First-principles data

r2SCAN with the gap of HSE06, with independent particles run on ScTaCo2BiSb (space group I-4) finished: optical constant k of the film at 365 nm = 3.00, index of refraction of the film at 365 nm = 3.49
r²SCAN run on La3AlTiS7 (lanthanum aluminum titanium sulfide) (space group P6_3, no. 173) finished: formation energy per atom = -2.14 eV per atom
a learned potential, on a structure that the potential relaxed and DFT didn't run on CaY2As (calcium yttrium arsenide) (space group R-3m, no. 166) finished: MLIP-relaxed volume (no DFT relaxation) = 32.33 Å³ per atom, MLIP formation energy (MLIP-relaxed structure, no DFT relaxation) = -0.744 eV per atom, machine-learned force field energy above the hull of competing phases (MLFF-optimised geometry, not optimised by DFT) = 144 meV/atom
r²SCAN run on Ag4CuI5 (silver copper iodide) (space group P-1, no. 2) finished: ε∞ (r2SCAN) = 4.92
DD-r2SCANH with spin-orbit coupling run on CsZn2AlTe4 (cesium zinc aluminum telluride) (space group P2/c, no. 13) finished: difference between the lowest direct and fundamental band gaps (E_dir − Eg) in DD-r2SCANH = 0.00 eV
r²SCAN run on Y3Zn2Al2Ge4As (space group R3m) finished: formation energy per atom = -0.65 eV per atom
Boltzmann equation in PET-MAD, on a structure that the potential relaxed and DFT didn't run on zinc-blende cadmium(II) sulfide (space group F-43m, no. 216), temperature: 300 finished: average κL at room temperature (MLIP, BTE) = 13.81 W/(m K), lattice thermal conductivity along the most conductive direction at room temperature from the Boltzmann transport equation with a machine-learned potential = 13.81 W/(m K), lowest principal lattice thermal conductivity (LTC) at room temperature from a phonon BTE calculation with a machine learning potential (MLP) = 13.81 W/(m K), max/min LTC anisotropy at room temperature (MLIP-BTE) = 1.00, mean phonon thermal conductivity κph at room temperature for isotopically pure material (Boltzmann transport, machine-learned force field) = 14.50 W/(m K), phonon ⟨Γ/ω⟩ at room temperature (MLIP, BTE) = 1.02 % [experimental value: CdS (P63mc): thermal conductivity 0.16 W/(cm K) (283 K)]
r2SCANh run on LiNbO3-type zinc metatitanate (space group R3c, no. 161) finished: computed bandgap energy = 4.24 eV [experimental value: ZnTiO3 (R-3): band gap 3.1 eV]